First-principles data

[r2SCAN + SOC] AuTeCl7 (P-1): energy separation of the spin-split valence bands = 0.00 meV, coefficient α of the SOC-induced valence-band spin splitting = 0.00 eV Å, conduction band spin-splitting energy = 0.00 meV, spin-splitting coefficient α for conduction electrons = 0.00 eV Å
[r2SCAN + SOC] C3H4ON2S (P-1): energy separation of the spin-split valence bands = 0.00 meV, coefficient α of the SOC-induced valence-band spin splitting = 0.00 eV Å, conduction band spin-splitting energy = 0.00 meV, spin-splitting coefficient α for conduction electrons = 0.00 eV Å
[r2SCAN + SOC] Cs2GeSe4 (C2/m): energy separation of the spin-split valence bands = 0.00 meV, coefficient α of the SOC-induced valence-band spin splitting = 0.00 eV Å, conduction band spin-splitting energy = 0.00 meV, spin-splitting coefficient α for conduction electrons = 0.00 eV Å
[r2SCAN + SOC] C9H12N2O7S (P-1): energy separation of the spin-split valence bands = 0.00 meV, coefficient α of the SOC-induced valence-band spin splitting = 0.00 eV Å, conduction band spin-splitting energy = 0.00 meV, spin-splitting coefficient α for conduction electrons = 0.00 eV Å
[r2SCAN + SOC] HfRuI6 (P-31m): energy separation of the spin-split valence bands = 0.00 meV, coefficient α of the SOC-induced valence-band spin splitting = 0.00 eV Å, conduction band spin-splitting energy = 0.00 meV, spin-splitting coefficient α for conduction electrons = 0.00 eV Å
[r2SCAN + SOC] OSr2Te (Cmcm): energy separation of the spin-split valence bands = 0.00 meV, coefficient α of the SOC-induced valence-band spin splitting = 0.00 eV Å, conduction band spin-splitting energy = 0.00 meV, spin-splitting coefficient α for conduction electrons = 0.00 eV Å
[r2SCAN + SOC] Na2NiS2 (Cmc2_1): energy separation of the spin-split valence bands = 0.00 meV, conduction band spin-splitting energy = 1 meV
[r2SCAN + SOC] P4O6S4 (I-4c2): energy separation of the spin-split valence bands = 0.00 meV, conduction band spin-splitting energy = 0.00 meV